DFT results

Compound; Space group; System; Theory; Remark; Result
Al2 La1 Pd1 Pt1; P4/nmm; (100) facet, 6.5 Å film; HSE12s; -; N(E) within ~0.2 eV of E_F 0.512 states/eV per atom
Ge2 Ti2 V1; P4/mbm; (100) facet, 6.5 Å film; r2SCAN+D3(BJ)-ATM; -; work function 4.0 eV
Co2 Ge2 Pd1 Pt1; P4mm; Ge-site Al (next to 4 Co, 1 Pd and 4 Pt), 1 in 8; HSE06; -; "N(E) within ~0.4 eV of E_F 0.233 states/eV per atom; spin polarization near the Fermi level -4.12 %; total spin moment per cell 9.717 μB; largest atomic spin magnetic moment 1.506 μB"
Hf2 S4 Se2 Zr1; P3m1; Se-site As (next to 3 Hf), 1 in 8; rVV10; -; substitution energy 2.1 eV
TiPt4; Imma; (100) surface, 7.9 Å film; vdW-DF-cx; doubtful: it includes the strain energy of another functional's geometry; surface formation energy 2.7 J m-2
AlB2-type yttrium diboride; -; Y-site Ba, 1 in 8; PBEsol; -; N(E) within ~0.4 eV of E_F 0.434 states/eV per atom
HfTi9Ge6; P312; -; PBEsol; -; N(E) within ~0.4 eV of E_F 0.744 states/eV per atom
GdP5; P21/m; (001) surface, 5.2 Å film; PBEsol; -; largest atomic spin magnetic moment 6.830 μB
Fe4 In1 Zr3; C2/m; -; HSE06; -; N(E) within ~0.4 eV of E_F 0.382 states/eV per atom
Mg2Zn2Se3Te; Cm; (010) surface, 10.4 Å film; LDA; doubtful: it includes the strain energy of another functional's geometry; surface formation energy 0.5 J m-2
Ca1 Ir2 Zn4; I4/mmm; -; LDA; doubtful: it includes the strain energy of another functional's geometry; enthalpy of formation -0.3 eV atom⁻¹
Co1 La1 Sb2; P4/nmm; -; HSE06; doubtful: it includes the strain energy of another functional's geometry; enthalpy of formation -0.8 eV atom⁻¹
L10 AuCu; P4/mmm; W substituting for Cu, 1 in 16; PBEsol; -; substitution energy 2.2 eV
Sc5 Se4 Si1; I4/m; -; r2SCAN; -; calculated energy gap 0.0 eV
wurtzite GaP; P63mc; Ti substituting for Ga, 1 in 18; r2SCAN; -; "total spin moment per cell 1 μB; largest atomic spin magnetic moment 0.737 μB"
Al2 Hf1 Ti2; -; (100) thin film, about 7 Å thick (on the ordered crystal's own axes), with Ga for the outermost Al; r2SCAN; -; N(E) within ~0.2 eV of E_F 1.051 states/eV per atom
VMnNiGa; F-43m; -; r2SCAN+rVV10; -; N(E) within ~0.4 eV of E_F 0.892 states/eV per atom
H1 S2 Sb1; P-1; neutral missing S atom (next to 1 H), 32-atom cell; r2SCAN+D3(BJ); -; "average nearest-neighbor outward relaxation at the defect site -1.460 Å; maximum host-atom displacement 1.638 Å"
Al5 La1 Y4; P4/mmm; neutral Y-on-Al antisite defect (14-fold site), 40-atom cell, from the pure elements; HSE06; doubtful: it includes the strain energy of another functional's geometry; E_f 1.7 eV
Cu1 Hf2 La1 N4; Cmcm; La-site Ba, 1 in 6; HSE06; doubtful: it includes the strain energy of another functional's geometry; substitution energy 3.4 eV
Al2 Ga3 In2 P7; R3m; -; TM; doubtful: it includes the strain energy of another functional's geometry; enthalpy of formation -0.3 eV atom⁻¹
Mg3 S2 Se1; Cc; (010) facet, 12.2 Å film; HSE06; -; IP 7.0 eV
Cd8S4SeTe3; Pm; P substituting for S (site 2 of 4), 1 in 8; r2SCAN+D4; -; substitution energy 2.1 eV
Hf3Si2; P4/mbm; (100) surface, 17.4 Å film; r2SCAN; -; "average nearest-neighbor distance 2.614 Å; slab thickness between the outermost nuclei 16.16 Å; minimum atomic pair distance r_min 2.412 Å"